Computed values

OFR2 predicts that Ti3TaIn2C2 (P3m1, trigonal) has a density of states within about 0.2 eV of the Fermi level of 0.370 states/eV per atom.
DFT-r2SCAN gives NiCuAs (F-43m) (remark: doubtful) an electron-phonon coupling constant λ of 0.998 and an electrons' mean free path at 300 K of 2.926 nm.
PBEsol+D3(BJ) gives RbBeCl3 (Cmc21) (+0.8% uniaxial strain along [001]) a theoretical smallest direct gap of 5.339 eV.
As measured, La2Hf2O7 (Fd-3m) has a highest zone-centre phonon of 755 cm⁻¹ (pyrochlore, powder, highest Raman-active mode, F2g, Raman spectroscopy). DFT-PBEsol gives pyrochlore La2Hf2O7 (Fd-3m) (remark: without LO-TO splitting) a highest zone-center phonon of 747 cm-1.
rVV10+SOC gives AuCu I (+2% [110] uniaxial strain) (remark: without LO-TO splitting) a highest zone-center phonon of 185 cm-1.
PET-OMAD-S+D3(BJ) (machine-learned potential) gives Rb2TeS2 (Cmc2_1, orthorhombic) a lowest optical phonon at the zone centre (negative if imaginary) of 55.40 cm⁻¹.
AM05 predicts that BaAgSn3 (I4mm, tetragonal) has a volume of 28.1 Å³/atom.
PET-OMAD-S (machine-learned potential) gives barium zinc tungstate (Fm-3m, cubic) (under biaxial strain of +3.6% in the (110) plane, other dimensions fixed) a lowest optical phonon at the zone centre (negative if imaginary) of 34.36 cm⁻¹.